DFT results

Ni-for-Ti substitution at the (131) twin interface in TiSi2 with the C54 structure, substituted atom: Ti, distance to boundary plane: 0.4 Å, area per solute: 0.73 nm², axis convention: a < b < c; DFT (r2SCAN) (remark: not checked against measurements); segregation energy relative to a substitutional site in bulk TiSi2 (negative = favorable segregation) 0.09 eV